Computed values

DFT-r2SCAN gives La₂MnVS₆ (P2₁/c) a C11 of 99.8 GPa, a C12 of 63.4 GPa, a C13 of 56.1 GPa, a C22 of 117 GPa, a C23 of 55.7 GPa and a C33 of 150 GPa.

r2SCAN+U predicts that quadruple perovskite TmCu3Fe4O12 (Im-3) has a bulk elastic modulus of 213 GPa.

r2SCAN+U gives BaCe(CO₃)₂F (R3̄m) a band gap pressure coefficient of -4.4 meV/GPa, a calculated volume deformation potential of the band gap aV of 0.33 eV, a calculated logarithmic volume derivative of the minimum direct bandgap of 0.30 eV, a volume dependence of the magnetic moment, ∂ln m/∂ln V of 0.02 and an inverse volume compressibility of 75.0 GPa.

DFT-r2SCAN gives KLiP2O6 (C2/c) an electron effective mass along an axis tilted 6 degrees from [101] of 0.56 m_e and a me* perpendicular to that axis of 0.57 m_e.